Calculated properties

The etch step (*Ge)(*Si)SiF2 + HF(g) → (*Ge)SiF3 + *SiH (HF breaking the Si-Si back bond; once the site has reacted with 1 HF) on hydrogen-passivated Si0.5Ge0.5(100)-2×1 surface with a single H bonded to every dimer atom (at the Si that starts bonded to F at 1.60, F at 1.61, Si at 2.35 and Ge at 2.39 Å, whose 2.35 Å bond breaks, 1.22 nm² cell) was studied in r2SCAN+rVV10 (remark: its k-points omit Γ, so the gap may be too wide; one random arrangement of the alloy), where its HOMO level of the slab before the etch step (E_vac = 0) equals -5.23 eV and its pre-reaction lowest unoccupied energy level of the slab with respect to vacuum equals -3.51 eV. The etch step (*Si)SiHCl2 + HF(g) → *SiH + SiHCl2F(g) (HF breaking the last Si-Si back bond) on Si(111):H (1 H per top Si) (1.15 nm² surface cell) was studied in r2SCAN+rVV10 (remark: its k-points omit Γ, so the gap may be too wide), where its HOMO level of the slab before the etch step (E_vac = 0) equals -5.32 eV, its pre-reaction lowest unoccupied energy level of the slab with respect to vacuum equals -3.88 eV and its vacuum-referenced energy of the slab's highest occupied state after reaction and desorption of any volatile product equals -5.05 eV. Within r2SCAN+rVV10, the etch step (*O)3SiF + HF(g) → (*O)2SiF2 + *OH (HF breaking the Si-O back bond) on (101) surface of α-cristobalite SiO2 with 4.9 fluorine atoms per square nanometer (1.63 nm² surface cell) is found to have a HOMO level of the slab before the etch step (E_vac = 0) of -9.39 eV, a pre-reaction lowest unoccupied energy level of the slab with respect to vacuum of -2.33 eV and a change in surface-normal dipole per cell at the TS vs. the pre-reaction surface (outward positive) of -0.02 e Å. fluorinated α-Al2O3(0001), with 15.3 bridging F per nm², after replacing 0.7 O per nm² by 2 F each (1.37 nm² cell) was studied in HSE06//r2SCAN+rVV10 (remark: a rebuilt layer, which a real surface needn't reach), where its vacuum-referenced valence-band maximum (VBM) of the slab equals -9.60 eV and its absolute conduction band edge energy of the slab (vacuum scale) equals -1.66 eV. Within HSE06//r2SCAN+rVV10, 1L MoS2, adsorbed oxygen at an areal density of 5.7 atoms/nm² (1.40 nm² surface cell) (remark: a rebuilt layer, which a real surface needn't reach) is found to have a vacuum-referenced valence-band maximum (VBM) of the slab of -7.83 eV and an absolute conduction band edge energy of the slab (vacuum scale) of -6.83 eV. Within r2SCAN+rVV10, an inhibitor layer of butanethiol (bound by BuSH + OH* → C4H9S* + H2O) on amorphous TiO2 with 4.1 OH per nm² (1.46 nm² cell, 0.7 molecules per nm²) (remark: one patch of a glass that a learned potential made) is found to have a slab E_HOMO (vacuum level = 0) of -6.27 eV and a lowest unoccupied state of the slab, referenced to vacuum of -4.69 eV. Within HSE06//r2SCAN+rVV10, fluorine-modified amorphous HfO2 in which 0.8 out of 6.7 OH per nm² have been substituted by F (1.20 nm² surface cell) (remark: one patch of a glass that a learned potential made) is found to have a vacuum-referenced valence-band maximum (VBM) of the slab of -6.67 eV and an absolute conduction band edge energy of the slab (vacuum scale) of -1.29 eV. Within HSE06//r2SCAN+rVV10, initially bare monoclinic ZrO2(-111), after replacing 5.3 O per nm² by 2 Cl each (1.33 nm² cell) (remark: a rebuilt layer, which a real surface needn't reach) is found to have a vacuum-referenced valence-band maximum (VBM) of the slab of -8.90 eV and an absolute conduction band edge energy of the slab (vacuum scale) of -4.81 eV.